Within rev-vdW-DF2, a 2D sheet of ScSCl (space group Pmmn, No. 59) (N = 2 layers) is found to have a reciprocal of the direction-averaged inverse hole effective mass of 0.445 mₑ.

Within r2SCAN, PbCd2ZnSe4 (space group Cm, No. 8) is found to have a reciprocal of the direction-averaged inverse hole effective mass of 0.476 mₑ.

Within r2SCAN, Cs2CaMgBi2 (space group P-4m2, No. 115) is found to have a reciprocal of the direction-averaged inverse hole effective mass of 0.728 mₑ.

Within r2SCAN+rVV10+SOC, BeZn4S3Te2 (space group R3m, No. 160) is found to have a reciprocal of the direction-averaged inverse hole effective mass of 0.275 mₑ.

Ge2SeTe (space group Pmc21) was studied in rev-vdW-DF2, where its reciprocal of the direction-averaged inverse hole effective mass equals 0.323 mₑ.

ZnAl2Se2S2 (space group P-42m) was studied in MS1, where its reciprocal of the direction-averaged inverse hole effective mass equals 0.814 mₑ.

Within optB86b-vdW, MgAg2GeSe4 (space group I-4, No. 82) is found to have a reciprocal of the direction-averaged inverse hole effective mass of 0.206 mₑ.

RbNbCl6 (space group R-3, No. 148) was studied in LDA, where its reciprocal of the direction-averaged inverse hole effective mass equals 7.987 mₑ.

Within r2SCAN+D3(BJ)-ATM+SOC, a 2D sheet of Hf2ZrSnS8 (space group C2/m, No. 12) (N = 2 layers) is found to have a reciprocal of the direction-averaged inverse hole effective mass of 0.361 mₑ.

Pb8Se3S3Te2 (space group F222, No. 22) was studied in vdW-DF-cx (remark: doubtful: the gap is so narrow that the bands may be inverted), where its reciprocal of the direction-averaged inverse hole effective mass equals 0.111 mₑ.

Ag2GeS3 (space group Cc, No. 9) was studied in r2SCAN+D3(BJ)-ATM, where its reciprocal of the direction-averaged inverse hole effective mass equals 0.512 mₑ.

Within SG4, Ga4AlP3As2 (space group F222, No. 22) is found to have a reciprocal of the direction-averaged inverse hole effective mass of 0.206 mₑ.

Ir2SbAsTe2 (space group P21, No. 4) was studied in r2SCAN, where its reciprocal of the direction-averaged inverse hole effective mass equals 0.309 mₑ and its alloy formation enthalpy from the Pca21 parent compounds IrAsTe and IrSbTe equals 24.52 meV per atom.

AcBr2I (space group Cmcm, No. 63) was studied in r2SCAN, where its reciprocal of the direction-averaged inverse hole effective mass equals 0.866 mₑ.

Within PBEsol, Lu3ScC3 (space group Cc, No. 9) is found to have a reciprocal of the direction-averaged inverse hole effective mass of 0.122 mₑ, a Voigt–Reuss–Hill shear modulus of 52.98 GPa, a Young's modulus (Voigt–Reuss–Hill average) of 136.5 GPa, a maximum zone-centre vibrational frequency of the computational cell of 564.9 cm^-1, an alloy formation enthalpy from the I-43d parent compounds Sc4C3 and Lu4C3 of 8.528 meV per atom and an isotropic Poisson ratio (VRH) of 0.289.

Within rev-vdW-DF2, ZrCl4 (space group P2/c, No. 13) (remark: doubtful) is found to have a reciprocal of the direction-averaged inverse hole effective mass of 1.712 mₑ.